At the r2SCAN on HSE06 geometries level, iridium replacing hafnium in monoclinic HfO$_2$ (charge -2, spin 1/2, about C1 symmetry, nucleus: Hf with 7 O at 2.04 to 2.21 Å, 3.56 Å from the atom with the most spin) (remark: hardly checked against measurements for such a metal; this charge is never the stable one; the isotropic part lacks core polarization) shows an isotropic ¹⁷⁷Hf hyperfine coupling a of 5.86 MHz and an axial ¹⁷⁷Hf hyperfine coupling b (A∥ = a + 2b) of 0.48 MHz.